Calculated properties

Calculations on the (100) surface of AgCuAl in I4mm (6.3 Å film) with PBEsol yield a surface energy σ of 1.52 J/m2.
With optB88-vdW, we obtain for Y8C4Bi(110) surface in C2/m, #12 (film thickness 3.5 Å) (remark: doubtful: it includes the strain energy of another functional's geometry) a surface energy σ of 1.27 J/m2.
With PBEsol+SOC, we obtain for CoPtPdNi(100) surface in I-4m2, #119 (film thickness 5.6 Å) a surface energy σ of 2.34 J/m2.
With LDA, we obtain for LiTaO2(11-20) surface in P63/mmc, #194 (film thickness 5.8 Å) (remark: doubtful: it includes the strain energy of another functional's geometry) a surface energy σ of 2.75 J/m2.
Calculations on the (110) surface of LaTaN2O in Pmc21 (9.9 Å film) with PBEsol yield a surface energy σ of 1.81 J/m2.
Calculations on the (110) surface of LuCrO4 in I41/amd (4.9 Å film) with r2SCAN yield a surface energy σ of 0.85 J/m2.
With HISS, we obtain for perovskite RbCuF3(100) surface in I4/mcm, #140 (film thickness 8.8 Å) (remark: doubtful: it includes the strain energy of another functional's geometry) a surface energy σ of 0.25 J/m2.
Calculations on Rb4OBr2(100) surface in I4/mmm, #139 (film thickness 10.8 Å) with r2SCAN yield a surface energy σ of 0.16 J/m2.